Simulation summary

compound; symmetry; theory; remark; energy of mixing from YSi and YGe in the Cmcm structure [meV/atom]
ordered YSi₀.₇₅Ge₀.₂₅; Cm, No. 8; WC; doubtful: it includes the strain energy of another functional's geometry; 4.340